First-principles data

Within r²SCAN+U, Mg₃₀MnFeO₃₂ (P4/mmm, no. 123) is found to have a local magnetic moment on Mn of 4.19 Bohr magnetons and a local magnetic moment on Fe of -3.39 Bohr magnetons. CsMnThS3 (Cmcm) was studied in r²SCAN+rVV10, where its local magnetic moment on Mn equals 3.70 Bohr magnetons and its local magnetic moment on Th equals -0.07 Bohr magnetons. Li₄AlTcO₆ (C2, no. 5) was studied in DFT (r2SCAN), where its local magnetic moment on Tc equals 1.09 Bohr magnetons. Ba3PaZr2O9 (P-3m1) was studied in DFT (r2SCAN), where its local magnetic moment on Pa equals 0.69 Bohr magnetons. Within DFT (r2SCAN), Rh₂Pt₅ (C2/m, no. 12) is found to have a local magnetic moment on Rh of 1.04 Bohr magnetons. Within DFT (r2SCAN), FePd₁₂Cu₃ (P4/mmm, no. 123) is found to have a local magnetic moment on Fe of 3.56 Bohr magnetons. LiTlNpSe₃ (Cmcm, no. 63) was studied in r²SCAN+rVV10, where its local magnetic moment on Np equals 3.05 Bohr magnetons. V₂MoO₆ (P4₂/mnm, no. 136) was studied in r²SCAN+U, where its local magnetic moment on V equals 1.13 Bohr magnetons and its local magnetic moment on Mo equals 0.85 Bohr magnetons. Within r²SCAN+U, Ac2NpO6 (Pnnm) is found to have a local magnetic moment on Np of 1.02 Bohr magnetons. Within DFT (r2SCAN), CuSO₄·3H₂O (Cc, no. 9) is found to have a local magnetic moment on Cu of 0.74 Bohr magnetons. V₆CrMn (Amm2, no. 38) was studied in DFT (r2SCAN), where its local magnetic moment on Cr equals -1.42 Bohr magnetons and its local magnetic moment on Mn equals -1.95 Bohr magnetons. Within DFT (r2SCAN), YTiSi (Pnma, no. 62) is found to have a local magnetic moment on Y of 0.18 Bohr magnetons, a local magnetic moment on Ti of 1.02 Bohr magnetons and a local magnetic moment on Si of -0.06 Bohr magnetons. Mn₂Co₃IrGa₂ (P4̄m2, no. 115) was studied in DFT (r2SCAN), where its local magnetic moment on Mn equals 3.12 Bohr magnetons and its local magnetic moment on Ga equals -0.06 Bohr magnetons. Within DFT (r2SCAN), Ca12AgZn6 (Im-3) is found to have a local magnetic moment on Ag of -0.09 Bohr magnetons. Within DFT (r2SCAN), Cr₂Ni₅Rh₅ (C2/m, no. 12) is found to have a local magnetic moment on Cr of -2.60 Bohr magnetons. Within r²SCAN+U, LiTl₂PuF₆ (Pmmn, no. 59) is found to have a local magnetic moment on Pu of 4.33 Bohr magnetons.